Simulation summary

| Formula | Space group | Theory | Result |
|---|---|---|---|
| Ta2NbZn | P21/m, No. 11 | r2SCAN | orbital-resolved DOS at EF for Ta 5d (eV⁻¹ per Ta atom) 0.88; orbital-resolved DOS at EF for Nb 4d (eV⁻¹ per Nb atom) 1.03; orbital-resolved DOS at EF for Zn 3d (eV⁻¹ per Zn atom) 0.023 |
| LaNi2GaSb | P4/nmm, No. 129 | r2SCAN | first-neighbor distance r(Ni–Ga) 2.44 angstrom; first-neighbor distance r(Ni–Sb) 2.52 angstrom; first-neighbor distance r(La–Ga) 3.27 angstrom |